[DD-PBE0 on HSE06 geometries] wurtzite gallium(III) nitride, Fe(Ga), charge -1, spin 2, about Cs symmetry, nucleus: Ga with 4 N at 1.91 to 1.97 Å, 3.18 Å from the atom with the most spin, mean of 2 alike (remark: the isotropic part lacks core polarization): ⁶⁹Ga isotropic hyperfine coupling = 4.18 MHz, ⁶⁹Ga anisotropic hyperfine parameter b (A∥ = a + 2b) = 0.63 MHz